## monoclinic ordered Sn0.125Ge0.25Si0.625 (space group Cm)
r2SCAN+rVV10 results
remark: doubtful: it includes the strain energy of another functional's geometry
formation energy per atom: 0.08 eV/atom

## trigonal Mg2SnS3 (space group P-3m1)
r2SCAN+D3(BJ) results
formation energy per atom: -1.28 eV/atom

## Pd4Ni2Sn2Ge (space group Pm)
DFT-PBEsol results
formation energy per atom: -0.41 eV/atom

## hexagonal HfS2 (space group P63/mmc)
MACE-MPA-0 (machine-learned potential) results
remark: doubtful: it includes the strain energy of another functional's geometry
formation energy per atom: -1.37 eV/atom

## HfVS4 (space group P2/m), sheet, 1 layer
PBE+D3(BJ) results
formation energy per atom: -1.16 eV/atom

## tetragonal ordered Ge0.5Sn0.5HfO4 (space group P-4m2)
revTPSS results
remark: doubtful: it includes the strain energy of another functional's geometry
formation energy per atom: -2.32 eV/atom

## orthorhombic TiIrSi2 (space group Pmn21)
PET-OMat-S (machine-learned potential) results
formation energy per atom: -0.60 eV/atom

## cubic ordered Hf0.75Zr0.25N (space group Pm-3m)
DFT-r2SCAN results
formation energy per atom: -1.90 eV/atom

## tetragonal ordered Cs0.5Na0.5Au (space group P4/mmm)
revPBE results
remark: doubtful: it includes the strain energy of another functional's geometry
formation energy per atom: -0.27 eV/atom

## orthorhombic Sn5ZnO6 (space group Pmm2)
SevenNet-0+D3(BJ) (machine-learned potential) results
formation energy per atom: -1.34 eV/atom

## orthorhombic ordered Si0.5Ge0.5 (space group Iba2)
DFT-PBE results
formation energy per atom: 0.17 eV/atom

## TiCoBi (space group F-43m)
DFT-r2SCAN results
formation energy per atom: -0.29 eV/atom

## TaWMoS6 (space group Cm)
r2SCAN+D3(BJ) results
formation energy per atom: -1.11 eV/atom

## monoclinic Ba3PbS4O12 (space group Pm)
SevenNet-l3i5 (machine-learned potential) results
formation energy per atom: -1.97 eV/atom

## orthorhombic ordered Ta0.5Nb0.5WO4 (space group Cmm2)
LAK results
remark: doubtful: it includes the strain energy of another functional's geometry
formation energy per atom: -2.47 eV/atom

## monoclinic Ta6B4AlSi (space group C2/m)
PET-MAD-S 1.6 (machine-learned potential) results
formation energy per atom: -0.55 eV/atom

## TlGaS2 (space group P3m1)
PBEsol+D3 results
remark: doubtful: it includes the strain energy of another functional's geometry
formation energy per atom: -0.47 eV/atom

## tetragonal Li2SrGeS4 (space group I-42m)
PET-OMAD-S (machine-learned potential) results
formation energy per atom: -1.29 eV/atom

## rhombohedral BiSbSe2Te (space group R-3m)
SevenNet-l3i5+D3(BJ) (machine-learned potential) results
formation energy per atom: -0.27 eV/atom

## stage-2 LiC12, 2D form, 1-layer slab
PBE+D4 results
remark: doubtful: it includes the strain energy of another functional's geometry
formation energy per atom: -0.03 eV/atom

## monoclinic Sn3Si4Ge7 (space group Cm)
MACE-MPA-0 (machine-learned potential) results
formation energy per atom: 0.06 eV/atom

## CoCuAl2 (space group Pmn21)
PW91 results
remark: doubtful: it includes the strain energy of another functional's geometry
formation energy per atom: -0.33 eV/atom

## rhombohedral GeSb2Se2Te2 (space group R3m), 2D form, 1-layer slab
optB88-vdW results
remark: doubtful: it includes the strain energy of another functional's geometry
formation energy per atom: -0.10 eV/atom

## AgCuNiSn (space group Pm)
DFT-PBE results
remark: doubtful: it includes the strain energy of another functional's geometry
formation energy per atom: 0.14 eV/atom